First-principles data

ZnTeO3 (space group Pbca), at T = 300 K / r²SCAN / Λ_median of heat-carrying phonons 18 nm / median speed of heat-carrying phonons 1.9 km s⁻¹ / median phonon scattering time for heat-carrying modes 7.8 ps